According to hybrid DFT (HSE06), a complex of substitutional Mg on the B site and substitutional Mg on the B site in cubic BN (charge 0, spin 1, about C2v symmetry, nucleus: B with 4 N at 1.47 to 1.59 Å, 1.47 Å from the atom with the most spin, mean of 2 alike) (remark: probably depends on the cell's size; the sign means little, as η is near 1) has a quadrupole coupling eQVzz/h of ¹¹B of 0.46 MHz and a field-gradient asymmetry η of 0.91.